NbIr4Al5 in P4/mmm, (101) slab, slab thickness = 8.7 Å | PBEsol | γ_surf: 2.8 J m-2